Calculated properties

CuMnSb [I-4m2], -2% uniaxial strain along [110]
functional: PET-OMat-S (machine-learned potential)
strain energy: 1.095 meV atom⁻¹
σ_uniaxial (tensile > 0): -0.936 GPa

monoclinic Na5InS4 [P21/m, No. 11]
functional: PBE0@PBE
calculated direct gap E_g,dir: 3.717 eV

CaAg2GeO4 [I-42m]
functional: DFT (PBEsol)
second-order elastic constant C33: 101.7 GPa
second-order elastic constant C44: 3.98 GPa
ν (Hill average): 0.456
polycrystalline longitudinal sound velocity: 4.431 km s⁻¹
transverse wave speed c_T in a polycrystalline solid: 1.261 km s⁻¹
Debye temperature from elastic wave velocities: 173.4 K

orthorhombic Ni2AuIn3 [Cmmm, No. 65]
functional: DFT (PBEsol)
volume: 18.4 Å³/atom